Within r2SCAN+U, MgNb₂V₂O₈ (space group P2₁2₁2, #18) is found to have a net magnetic moment μ of 0.00 μB per atom.
Within r²SCAN, Mg3Nb15Sn2 (space group P-4m2) is found to have a net magnetic moment μ of 0.00 μB per atom.
Within r2SCAN+rVV10, Mg₄(BH₄)(BO₃)₂F (space group P2, #3) is found to have a net magnetic moment μ of 0.00 μB per atom.
Within r²SCAN, Mo₄C (space group P4/mmm, #123) is found to have a net magnetic moment μ of 0.00 μB per atom.
NaPd₂Al (space group Fm3̄m, #225) was studied in r²SCAN, where its net magnetic moment μ equals 0.00 μB per atom.
Within r2SCANh, TlCd₂AuS₄ (space group I4/m, #87) is found to have a net magnetic moment μ of 0.00 μB per atom.
CaFeSi (space group P6̄m2, #187) was studied in r²SCAN, where its net magnetic moment μ equals 0.00 μB per atom.
TcAg₂Zn (space group Fm3̄m, #225) was studied in r²SCAN, where its net magnetic moment μ equals 0.67 μB per atom.
Within r²SCAN, HfCoSn (space group P6̄2m, #189) is found to have a net magnetic moment μ of 0.00 μB per atom.
Mn₄GaSb (space group P6̄m2, #187) was studied in r²SCAN, where its net magnetic moment μ equals 0.00 μB per atom.
Within r2SCAN+rVV10, cesium monoantimonide (space group P2₁/c, #14) is found to have a net magnetic moment μ of 0.00 μB per atom.
CrO(PO₄) (space group Ama2, #40) was studied in r2SCAN+U, where its net magnetic moment μ equals 0.00 μB per atom.
BiMoO₃ (space group Fd3̄m, #227) was studied in r2SCAN+rVV10, where its net magnetic moment μ equals 0.40 μB per atom.
Within r²SCAN, Rh₃PtIn₂Sb₂ (space group P2/m, #10) is found to have a net magnetic moment μ of 0.00 μB per atom.
Within r²SCAN, Al₆ON₃ (space group P1, #1) (remark: the magnetic order is undecided) is found to have a net magnetic moment μ of 0.10 μB per atom.
La₂HfO₄ (space group R3̄m, #166) was studied in r²SCAN, where its net magnetic moment μ equals 0.00 μB per atom.